First-principles data

Within r2SCAN meta-GGA, zinc-blende GaP in F-43m (-2% uniaxial strain along [110]) is found to have a hole mass (harmonic mean over directions) of 0.240 m_e, an energy relative to the unstrained cell of 4.060 meV/atom and a uniaxial stress, positive in tension of -3.155 GPa. Experiment gives unstrained GaP (F-43m) a hole mass of 0.6 m_e (single value).
HfZrGe₂O₈ in I4̄, no. 82 was studied in DFT (PBE) (remark: doubtful), where its hole mass (harmonic mean over directions) equals 1.458 m_e.
LiInBr4 in Cmmm was studied in PBE+D3(BJ), where its hole mass (harmonic mean over directions) equals 1.180 m_e.
Ga2Al2B3As7 in I-4m2 was studied in PBE+D3, where its hole mass (harmonic mean over directions) equals 0.193 m_e.
Within DFT (PBE), Hf3ZrO8 in Pmm2 (-2.4% biaxial strain in the (100) plane) (remark: doubtful) is found to have a hole mass (harmonic mean over directions) of 1.671 m_e.
Within DFT (PBE), Zr₂TiSiO₈ in Cmmm, no. 65 is found to have a hole mass (harmonic mean over directions) of 1.980 m_e, a shear modulus (Hill average) of 109.5 GPa and a Young's modulus (Hill average) of 280.9 GPa.
BaPbTiSnO6 in P42/mmc was studied in DFT (PBE) (remark: doubtful), where its hole mass (harmonic mean over directions) equals 0.984 m_e.
AlBN2 in Pmm2 (at 4 GPa) was studied in rev-vdW-DF2 (remark: doubtful), where its hole mass (harmonic mean over directions) equals 1.061 m_e.